Calculated properties

Calculations on ScGa4AlSb6 in P3m1 with DFT-r2SCAN yield a formation energy of -0.28 eV/atom.
Calculations on BaCaZnCd in F-43m with SCAN+rVV10 (remark: doubtful: it includes the strain energy of another functional's geometry) yield a formation energy of -0.26 eV/atom.
With AM05, we obtain for TaWMo₂As₄ in Pmm2 (remark: doubtful: it includes the strain energy of another functional's geometry) a formation energy of -0.26 eV/atom.
Calculations on Ga₄Al₂BAs₇ in R3m with DFT (LDA) (remark: doubtful: it includes the strain energy of another functional's geometry) yield a formation energy of -0.22 eV/atom.
With DFT (LDA), we obtain for Na₂InYIBr₅ in P1 (remark: doubtful: it includes the strain energy of another functional's geometry) a formation energy of -1.68 eV/atom.
Calculations on AlVGe in P4/nmm with DFT-HSE06 yield a formation energy of -0.36 eV/atom.
With DFT-PBEsol, we obtain for AuAgSn in Imm2 a formation energy of -0.08 eV/atom.
Calculations on Ti3InB in Pm-3m with DFT-r2SCAN yield a formation energy of -0.48 eV/atom.
With MACE-MPA-0 (machine-learned potential), we obtain for Ti4RhAg in P4/mmm a formation energy of -0.33 eV/atom.
Calculations on Nb₃CoIr₂Al₆ in Cmmm with DFT-HSE06 yield a formation energy of -0.67 eV/atom.
Calculations on TiAuZnAl in F-43m with OFR2 yield a formation energy of -0.28 eV/atom.
With DFT (LDA), we obtain for Cu₂In₂TeS₃ in C2 a formation energy of -0.48 eV/atom.
Calculations on Hf₄BN₃ in Pm-3m with PET-MAD-S 1.6 (machine-learned potential) yield a formation energy of -1.65 eV/atom.
Calculations on CsNaZnO₂ in C2/c with r2SCAN-L yield a formation energy of -1.47 eV/atom.
With rVV10, we obtain for Hf₂PtS₃Se₃ in P3m1 a formation energy of -1.07 eV/atom.
Calculations on Mg4ZnS5 in R-3m with AM05 yield a formation energy of -1.19 eV/atom.
Calculations on MgTlO₆I in P312 with DFT-r2SCAN yield a formation energy of -1.09 eV/atom.
With DFT (LDA), we obtain for Y₂Ag₂SeS₃ in Cm a formation energy of -1.41 eV/atom.
Calculations on LiNbSe3 in R3c with DFT-PBEsol yield a formation energy of -0.76 eV/atom.
Calculations on V₂CrMoPt₈ in Fmmm with DFT-PBEsol (remark: not the ground state) yield a formation energy of -0.44 eV/atom.
With DFT-PBEsol, we obtain for NbPtGa in F-43m a formation energy of -0.61 eV/atom.
With rVV10, we obtain for Zn2Ga2S5 in P-3m1 a formation energy of -0.74 eV/atom.
With DFT-r2SCAN, we obtain for Rh₃Sn in Pm-3m a formation energy of -0.25 eV/atom.
Calculations on ScMg3AlO6 in R3m with DFT-HSE06 (remark: doubtful: it includes the strain energy of another functional's geometry) yield a formation energy of -3.06 eV/atom.
Calculations on Rb₆Au₄BrCl in I4/mmm with PET-OMat-S (machine-learned potential) yield a formation energy of -0.83 eV/atom.
Calculations on Ti₂SiGeO₈ in I-4m2 with r2SCAN+D3(BJ)-ATM yield a formation energy of -2.76 eV/atom.
With optPBE-vdW, we obtain for Ba4Ta2O9 in P63/m (remark: doubtful: it includes the strain energy of another functional's geometry) a formation energy of -3.22 eV/atom.
Calculations on SbAsSe₃ in C2/m with r2SCAN+D3(BJ) yield a formation energy of -0.17 eV/atom.
Calculations on ScTi₂Zn₆ in P6/mmm with DFT-HSE06 (remark: doubtful: it includes the strain energy of another functional's geometry) yield a formation energy of -0.21 eV/atom.
With LAK, we obtain for Sc₄P₃S in Pm-3m (remark: doubtful: it includes the strain energy of another functional's geometry) a formation energy of -1.77 eV/atom.
Calculations on BaZnCO₃F₂ in P6₃/m with DFT (LDA) (remark: doubtful: it includes the strain energy of another functional's geometry) yield a formation energy of -2.65 eV/atom.
Calculations on ZrHfNiSi₃ in Amm2 with DFT (LDA) yield a formation energy of -0.58 eV/atom.